{"formula": "orthorhombic Au3Cu2", "sg": "Fmmm", "xc": "PBEsol", "average volume per atom [Å³ per atom]": 14.8}
{"formula": "orthorhombic Ag2Ca3Zn(1 0 0) surface", "sg": "Cmmm", "case": "10.2 Å thin film", "xc": "rev-vdW-DF2", "E_vac − EF [eV]": 3.02}
{"formula": "Zr2TaSe2S3Te", "sg": "Cm", "xc": "rev-vdW-DF2", "remark": "doubtful: it includes the strain energy of another functional's geometry", "E_f [eV atom⁻¹]": -1.31}
{"formula": "tetragonal C2NTi6(1 0 0) surface", "sg": "P42/mnm", "case": "7.4 Å thin film", "xc": "HSE06", "calculated band-gap energy [eV]": 0.00}
{"formula": "monoclinic O4TaW", "sg": "Cm", "case": "atomically thin sheet, 1 monolayer", "xc": "rVV10", "E_f [eV atom⁻¹]": -2.16}
{"formula": "HfSnO4", "sg": "P2/c", "xc": "r²SCAN", "calculated smallest direct gap [eV]": 4.186}
{"formula": "hexagonal CaPPt", "sg": "P-6m2", "xc": "PBEsol", "E_f [eV atom⁻¹]": -1.15}
{"formula": "monoclinic Ba4I4Te", "sg": "C2/m", "xc": "r²SCAN", "average volume per atom [Å³ per atom]": 46.8}
{"formula": "Cu3Ga3SiSe8", "sg": "P-4", "case": "Ag substituting for Cu (site 2 of 2), 1 in 6", "xc": "HISS", "calculated largest energy gap near the Fermi level [eV]": 2.574, "calculated highest occupied to lowest unoccupied eigenvalue gap [eV]": 2.574}
{"formula": "tetragonal MoTa(1 1 0) surface", "sg": "I4/mmm", "case": "4.8 Å thin film", "xc": "r²SCAN", "calculated band-gap energy [eV]": 0.00}
{"formula": "monoclinic C4Hf2NbW(0 1 0) surface", "sg": "C2/m", "case": "4.7 Å thin film", "xc": "HSE06", "E_vac − EF [eV]": 3.80}
{"formula": "triclinic As2CuMg2O8", "sg": "P-1", "case": "neutral O vacancy (V(O)) (site 1 of 4), 26-atom host supercell", "xc": "r²SCAN", "remark": "doubtful", "calculated largest energy gap near the Fermi level [eV]": 1.886}
{"formula": "rhombohedral Ag6AlIn(11-20) surface", "sg": "R-3", "case": "7.6 Å thin film", "xc": "HSEsol", "E_vac − EF [eV]": 4.32}
{"formula": "CsHg2GaSe4", "case": "(001) film, about 9 Å thick (on the ordered crystal's own axes), with Zn for the outermost Hg", "xc": "vdW-DF", "VBM depth below vacuum [eV]": 5.49}
{"formula": "triclinic Mo2N4Na8O3S", "sg": "P1", "xc": "r²SCAN", "remark": "doubtful: the cell and its end members may not have kept one structure", "formation energy referenced to the P-1 phases of Na4MoN2O2 and Na4MoN2S2 [meV/atom]": 16.62}
{"formula": "tetragonal Cd6MgSe8Zn", "sg": "I-4m2", "xc": "r²SCAN", "calculated largest energy gap near the Fermi level [eV]": 1.302, "calculated highest occupied to lowest unoccupied eigenvalue gap [eV]": 1.302}